Q: What does rVV10 give for ZrSHCl [R3m] (uniaxial [1-100] strain of -1.2%)?
A: The theoretical smallest valence-to-conduction band gap at the same k-point is 2.147 eV.

Q: What does HISS+SOC give for PtS [P42/m]?
A: The theoretical smallest valence-to-conduction band gap at the same k-point is 1.909 eV.
In experiments on PtS (P42/mmc), the optical gap is 0.8 eV (300 K, direct).